SCAN+rVV10 gives HfTa2Ge2 (P4/mbm) a density of states within about 0.4 eV of the Fermi level of 0.298 states/eV per atom. HSE gives hexagonal TaSi2 a density of states within about 0.4 eV of the Fermi level of 0.239 states/eV per atom.